HSE06 predicts that Zr4TiIn (space group P4/mmm) has a calculated bandgap of 0.0 eV.
v2-sregTM gives Cr2Ni3Pt3 (space group Fmmm) a calculated bandgap of 0.0 eV.
HSE06 predicts that matlockite-type BaFCl (space group P4/nmm) (+3.6% shear strain between [001] and [110]) has a calculated bandgap of 6.8 eV.
SCAN predicts that Ca2SSe (space group P4/mmm) (on the lattice of Sr2SSe) has a calculated bandgap of 2.9 eV.